As replacing Se (As_Se) in ZnSe (net magnetization 1 μB (q = 0), 0 μB (q = -1)) was studied in DD-r2SCAN, where its (-/0) thermodynamic transition level above the valence band edge equals 0.71 eV and its (-/0) thermodynamic transition level below the conduction band edge equals 2.09 eV. Experiment gives ZnSe (F-43m) a defect level above the valence band of 105 meV, or 0.105 eV (for As, acceptor, Se site, approximate) and a defect level above the valence band of 110 meV (for As, acceptor).
Within HSE06, interstitial P in Ge4SeS3 (P-1) (an ordered alloy) (remark: a lower state may be missing; this method missed its lab check) is found to have a (-/+) thermodynamic transition level above the valence band edge of 0.26 eV and a (-/+) thermodynamic transition level below the conduction band edge of 1.37 eV.
C on O's site in HfO2 (Pca21) (on the O site with 4 Hf neighbours at a mean 2.18 Å, net spin 0 μB at charge +6 and 1 μB at charge +5, in a metastable form at charge +5) was studied in HISS (remark: it has rearranged away from the named sites; one charge is never the lowest (negative U); an unsure charge correction; a lower structure may be missing; this method missed its lab check), where its (5+/6+) thermodynamic transition level above the valence band edge equals 4.90 eV and its (5+/6+) thermodynamic transition level below the conduction band edge equals 2.07 eV.
Al on Si's site next to a vacancy of Si in 4H-SiC (P63mc) (on the hexagonal site of Si and the quasi-cubic site of Si, net spin 3 μB at charge -2 and 2 μB at charge -3) was studied in DD-r2SCAN (remark: the spin is unsure; the pair isn't bound at some charges), where its (3-/2-) thermodynamic transition level above the valence band edge equals 2.88 eV and its (3-/2-) thermodynamic transition level below the conduction band edge equals 0.62 eV.
Within r2SCAN with HSE06 band edges, Er replacing Ce (Er_Ce) in ceria (CeO2) (remark: r2SCAN misplaces the host's 4f levels; the host's gap may be too narrow; the carriers probably lie mostly on the host's atoms; this method missed its lab check) is found to have a (+/2+) thermodynamic transition level above the valence band edge of 0.87 eV, a (+/2+) thermodynamic transition level below the conduction band edge of 2.76 eV, a (-/+) thermodynamic transition level above the valence band edge of 0.94 eV and a (-/+) thermodynamic transition level below the conduction band edge of 2.69 eV.
Within HSE06, I replacing Se (I_Se) in α-As2Se3 (4e position, CN = 2 (As), average neighbour distance 2.43 Å) (remark: a charge may not be stable; this method missed its lab check) is found to have a (0/+) thermodynamic transition level above the valence band edge of 1.16 eV, a (0/+) thermodynamic transition level below the conduction band edge of 0.87 eV, a (-/0) thermodynamic transition level above the valence band edge of 1.71 eV and a (-/0) thermodynamic transition level below the conduction band edge of 0.32 eV.
Within DD-r2SCAN, Hf replacing La (Hf_La) in hexagonal La2O3 (P-3m1) (M_tot = 0 μ_B at q = +1, M_tot = 1 μ_B at q = 0, metastable state at q = +1) (remark: a lower state was found; one charge is never the lowest (negative U)) is found to have a (0/+) thermodynamic transition level above the valence band edge of 5.30 eV and a (0/+) thermodynamic transition level below the conduction band edge of 0.73 eV.
Cd on C's site in Si2CN4 (Aea2) was studied in G₀W₀@r2SCAN + r2SCAN relaxation energies (remark: an unsure finite-size correction; the host's gap may be too narrow; not converged with the cell's size; not checked against measurements), where its (2+/3+) thermodynamic transition level above the valence band edge equals 1.35 eV.
Within r2SCAN, Pb replacing Al (Pb_Al) in alpha-Al2O3 (most stable geometry for each charge state) (remark: not checked against measurements) is found to have a (0/+) thermodynamic transition level above the valence band edge of 3.29 eV, a linear pressure coefficient of ε(+1/0) − E_VBM of 17 meV/GPa and a pressure coefficient of EC − ε(+1/0) of 33 meV/GPa.
An interstitial Mg atom (Mg_i) in zircon-type ZrSiO4 was studied in G₀W₀@r2SCAN + r2SCAN relaxation energies (remark: the carriers may be the host's own; a lower state may be missing; a charge may not be stable; the host's gap may be too narrow; the carriers probably lie mostly on the host's atoms; not converged with the cell's size; not checked against measurements), where its (+/2+) thermodynamic transition level above the valence band edge equals 5.88 eV and its (0/+) thermodynamic transition level above the valence band edge equals 5.50 eV.
The O–Au complex (O_i–Au_Si) in Si (net magnetization 0 μB (q = +1), 1 μB (q = 0)) was studied in HSE06, where its (0/+) thermodynamic transition level above the valence band edge equals 0.28 eV and its (0/+) thermodynamic transition level below the conduction band edge equals 0.86 eV.
Within DD-r2SCAN, Mn replacing Al (Mn_Al) in rhombohedral LaAlO3 (R-3c) (net magnetization 3 μB (q = +1), 4 μB (q = 0)) is found to have a (0/+) thermodynamic transition level above the valence band edge of 2.88 eV and a (0/+) thermodynamic transition level below the conduction band edge of 3.37 eV.
Within HSE06, an adatom of S on free-standing monolayer 1T-HfS2 (remark: one charge is never the lowest in HSE06 (negative U); a charge is only barely stable; such values missed their lab check) is found to have a (2-/-) thermodynamic transition level above the valence band edge of 1.96 eV and a (2-/-) thermodynamic transition level below the conduction band edge of 0.23 eV.
As replacing Al (As_Al) in GaAl3P4 (P-43m) (ordered phase of the alloy) was studied in G₀W₀@r2SCAN + r2SCAN relaxation energies (remark: not converged with the cell's size; not checked against measurements), where its (+/2+) thermodynamic transition level above the valence band edge equals 1.09 eV and its (0/+) thermodynamic transition level above the valence band edge equals 1.55 eV.
The S–Ca complex (S_N–Ca_Ga) in GaN (net magnetization 1 μB (q = +1), 0 μB (q = 0)) was studied in r2SCAN (remark: one charge would lose its carrier to a band; this method missed its lab check), where its (0/+) thermodynamic transition level above the valence band edge equals -0.04 eV and its (0/+) thermodynamic transition level below the conduction band edge equals 2.41 eV.
Within r2SCAN, B on Si's site next to C on N's site in Si2N2O (Cmc21) (in its lowest form at each charge) (remark: the pair may not be bound; its two charges lie on unlike sites or axes; not checked against measurements) is found to have a (2-/-) thermodynamic transition level above the valence band edge of 3.45 eV, a linear pressure coefficient of ε(-1/-2) − E_VBM of 26 meV/GPa and a pressure coefficient of EC − ε(-1/-2) of 41 meV/GPa.